Calculations on RhTl2F5 [P4/mmm] with DFT-r2SCAN yield a net magnetization of 0.00 Bohr magnetons per atom.

With r²SCAN+U, we obtain for NiNaKF5 [Pmmm] a net magnetization of 0.00 Bohr magnetons per atom.

Calculations on Rb2CdSe2O6 [R-3m] with DFT-HSE06 yield a net magnetization of 0.00 Bohr magnetons per atom.

Calculations on AlV6P [Pm-3] with DFT-PBE yield a net magnetization of 0.00 Bohr magnetons per atom.

With r²SCAN+U, we obtain for WCr3O8 [P2] a net magnetization of 0.67 Bohr magnetons per atom.

With DFT-r2SCAN, we obtain for AuKTe2 [Pmmm] a net magnetization of 0.00 Bohr magnetons per atom.

With DFT-r2SCAN, we obtain for Ta2HfO6F2 [Cmm2] a net magnetization of 0.00 Bohr magnetons per atom.

With DFT-PBE, we obtain for OsK2NCl5 [I4mm] a net magnetization of 0.00 Bohr magnetons per atom.